formula, case, functional, remark, result
"ZrO2 (polar orthorhombic, Pca2_1) with Si on 6.25% of cation sites, dopants filling adjacent cation planes in turn, the planes perpendicular to the orthorhombic c axis of the polar phase", "stress-free, Zr30Si2O64 cell", r2SCAN+rVV10, -, "εr^S (static, mean) 26.8; static dielectric tensor component ε11 at fixed strain, with 1 along the long axis a 20.6; ε22(0), electronic plus ionic, at fixed strain 28.2; static dielectric tensor component ε33 at fixed strain, with 3 along the polar axis c 31.8"
rutile TiO2 with 1 Ti replaced by Al and 1 interstitial hydrogen in a supercell of 8 formula units, "lowest arrangement found, (001) film at 0% biaxial strain, space group P1, the ideal rutile cell's axes a ≤ b, single domain at 0 K and fixed strain", GGA-PBEsol, the same calculation in r2SCAN+rVV10 missed its lab check; undoped rutile TiO2 comes out much too soft, mean static relative permittivity 120; static dielectric constant perpendicular to the film 178; static dielectric constant along a 85.0; static permittivity εb 96.7; c-axis static dielectric constant 178
"O-deficient, Ga-doped monoclinic Hf0.5Zr0.5O2 (P21/c), 12.5% of cation sites holding Ga and 3.12% of O sites empty for charge neutrality", "clamped to the polar phase's (111) plane at +2% biaxial strain, in its own lowest orientation, one quasi-random Hf14Zr14Ga4O62 cell", LDA, not checked against measurements, "εr^S (static, mean) 19.2; static εzz at fixed strain, z along the film normal, the long axis at about 55° and the twofold axis at about 55° to z, and z within the obtuse angle 19.6; average high-frequency dielectric constant ε∞ 5.17; smallest principal value of εr^S (static) 17.3; median principal value of the static relative permittivity tensor, constant strain 19.8; highest principal component of the static clamped-strain permittivity 20.6"
polar Pca2₁ HfO2 containing La on 18.8% of cation sites together with compensating O-site vacancies on 4.69% of O sites, "stress-free, one quasi-random Hf26La6O61 cell", LDA, the polar phase is strongly distorted, "εr^S (static, mean) 23.0; static dielectric tensor component ε11 at fixed strain, with 1 along the long axis a 22.2; ε22(0), electronic plus ionic, at fixed strain 22.8; static dielectric tensor component ε33 at fixed strain, with 3 along the polar axis c 24.0"
6.25 cat.% Y-doped tetragonal ZrO2 (P42/nmc) with 1.56% compensating plus 3.12% uncompensated vacancies on the O sites, "stress-free, one quasi-random Zr30Y2O61 cell", r2SCAN+rVV10, this method missed its lab check, "εr^S (static, mean) 39.7; smallest principal value of εr^S (static) 22.0; median principal value of the static relative permittivity tensor, constant strain 44.5; highest principal component of the static clamped-strain permittivity 52.8"
(110) SrO/BaO superlattice in the rock-salt structure, "2 and 2 cation planes in turn, stress-free, space group Pmmn, pseudocubic axes a ≤ b, single domain at 0 K and fixed strain", LDA, not checked against measurements, mean static relative permittivity 41.0; ε⊥(ω = 0) normal to the layers 32.2; static dielectric constant along a 42.5; static permittivity εb 42.5; c-axis static dielectric constant 37.9
monoclinic (P21/c) ZrO2 with Gd on 12.5% of the cation sites and compensating vacancies on 3.12% of the O sites, "stress-free, one quasi-random Zr28Gd4O62 cell", GGA-PBEsol, -, "εr^S (static, mean) 20.5; smallest principal value of εr^S (static) 17.6; median principal value of the static relative permittivity tensor, constant strain 21.0; highest principal component of the static clamped-strain permittivity 22.9"
tetragonal (P42/nmc) HfO2 with Ce on 18.8% of the cation sites, "stress-free, one quasi-random Hf26Ce6O64 cell", HSE06, "the same calculation in r2SCAN+rVV10 missed its lab check; the tetragonal cell is distorted, and is tetragonal only on average", "εr^S (static, mean) 28.9; smallest principal value of εr^S (static) 24.6; median principal value of the static relative permittivity tensor, constant strain 29.7; highest principal component of the static clamped-strain permittivity 32.4"
"La/H co-substituted polar orthorhombic ZrO2, La at 6.25% of the cation sublattice and H at 3.12% of the anion sublattice", "stress-free, one quasi-random Zr30La2O62H2 cell", LDA, -, "εr^S (static, mean) 24.7; static dielectric tensor component ε11 at fixed strain, with 1 along the long axis a 21.3; ε22(0), electronic plus ionic, at fixed strain 26.4; static dielectric tensor component ε33 at fixed strain, with 3 along the polar axis c 26.5"
tetragonal (P42/nmc) ZrO2 with Ga on 6.25% of the cation sites and compensating vacancies on 1.56% of the O sites, "clamped to the polar phase's (001) plane at -1% biaxial strain, in its own lowest orientation, one quasi-random Zr30Ga2O63 cell", GGA-PBEsol, the same calculation in r2SCAN+rVV10 missed its lab check, "εr^S (static, mean) 41.1; zero-frequency out-of-plane permittivity, strain-clamped, with in-plane fourfold axis 53.1; smallest principal value of εr^S (static) 20.2; median principal value of the static relative permittivity tensor, constant strain 50.0; highest principal component of the static clamped-strain permittivity 53.2"
Ti-site-substituted CaTiO3 in the perovskite structure (3 Zr per 8 f.u.), "one quasi-random cell, stress-free, space group P1, pseudocubic axes a ≤ b ≤ c, single domain at 0 K and fixed strain", GGA-PBEsol, "the same calculation in r2SCAN+rVV10 missed its lab check; the cell is polar, so this may be a frozen ferroelectric's response; r2SCAN+rVV10 overestimates undoped CaTiO3's permittivity", mean static relative permittivity 67.9; static dielectric constant along a 82.1; static permittivity εb 72.2; c-axis static dielectric constant 49.3
Pca21-phase ZrO2 doped with 6.25% Gd and 6.25% Sc (cation-site basis) and containing 3.12% compensating O vacancies (O-site basis), "stress-free, one quasi-random Zr28Gd2Sc2O62 cell", GGA-PBEsol, a more distorted form of the stress-free polar phase is lower, "εr^S (static, mean) 27.6; static dielectric tensor component ε11 at fixed strain, with 1 along the long axis a 22.7; ε22(0), electronic plus ionic, at fixed strain 27.5; static dielectric tensor component ε33 at fixed strain, with 3 along the polar axis c 32.6"